Simulation summary

At the DFT-PBEsol level, Ti2WAl3 in Cmmm shows a min. optical phonon freq. at Γ (imag. as negative) of 174.1 cm⁻¹.
According to AM05, V3Ag in Pm-3n (remark: doubtful: it includes the strain energy of another functional's geometry) has a ΔHf of 0.26 eV per atom.
At the DFT-PBEsol level, SnZn₂S₂Se in P3m1 (remark: doubtful: the cell is unstable against strain in DFT) shows an elastic stiffness constant C11 of 74.02 GPa, an elastic stiffness constant C12 of 54.57 GPa, an elastic stiffness constant C13 of 2.47 GPa, an elastic stiffness constant C33 of 18.32 GPa and an elastic stiffness constant C44 of -0.72 GPa.
At the GFN1-xTB (tight binding) level, PtS in P42/m (-4.5% uniaxial strain along [110], other dimensions held) shows a min. optical phonon freq. at Γ (imag. as negative) of 66.64 cm⁻¹.
At the revTPSS level, RhRuLa₂Ge₂ in P4̄m2 shows a DOS within ~0.2 eV of EF of 0.476 states/eV per atom.
At the N12 level, Nb₃C₂P in P6₃/mmc shows an atomic volume of 12.2 Å^3/atom.
According to PET-OMAD-S (machine-learned potential), ordered In₀.₅Ga₀.₅P₀.₇₅Sb₀.₂₅ in R3m has a min. optical phonon freq. at Γ (imag. as negative) of 40.60 cm⁻¹.
At the DFT-PBEsol level, LaPtSb in F-43m shows a bulk modulus K of 97 GPa.